Calculated properties

1. NbIrCuAl (space group P4_2/mmc): PET-OMat-S (machine-learned potential) lowest zone-centre optic mode frequency (negative when imaginary) -77.52 cm^-1
2. TiRh2Al (space group P4/mmm): DFT-r2SCAN DOS near E_F (about ±0.2 eV) 0.658 states/eV per atom, mean carrier speed at the Fermi energy 3.359 10⁵ m/s
3. IrGa2O6 (space group Pnnm): DFT-HSE06 (remark: doubtful: the average over energy may be far from the value at the Fermi level itself, and can even change the other way) DOS near E_F (about ±0.4 eV) 0.127 states/eV per atom
4. Ag3Ni (space group P4/mmm): AM05 DOS near E_F (about ±0.2 eV) 0.601 states/eV per atom, mean carrier speed at the Fermi energy 5.020 10⁵ m/s
5. SiO2 (space group P6222), +2.4% uniaxial strain along [0001], other dimensions held: DFT-r2SCAN calculated bandgap 6.2 eV; vs experiment: unstrained SiO2 (quartz, P3121): band gap 9.0 eV (approximate)
6. BaLuTe2Cl (space group P4/mmm): DFT-HSE06 atomic volume 35 Å^3/atom
7. NbRuIrCu (space group Pmmm), +2.4% biaxial strain in the (001) plane, other dimensions held: DFT-PBEsol DOS near E_F (about ±0.2 eV) 0.939 states/eV per atom, mean carrier speed at the Fermi energy 2.856 10⁵ m/s, strain energy 26.70 meV/atom, mean in-plane stress (negative in compression) 12.53 GPa
8. germanium carbide (GeC) (space group P3m1): r2SCAN+rVV10 DOS near E_F (about ±0.2 eV) 0.182 states/eV per atom
9. NaTbO2 (space group Imma): DFT-HSE06 (remark: doubtful: it includes the strain energy of another functional's geometry) energy relative to the ordered R-3m structure 81.62 meV/atom
10. VCoGe (space group P4_2/mmc): PET-OMat-S (machine-learned potential) energy relative to the ordered F-43m structure 270.0 meV/atom
11. Pb2BiTaO6 (space group P4/mmm): MACE-MPA-0 (machine-learned potential) formation energy -1.7 eV/atom
12. bismuth selenobromide (BiSeBr) (space group P3m1): rev-vdW-DF2 median optical transition energy 3.583 eV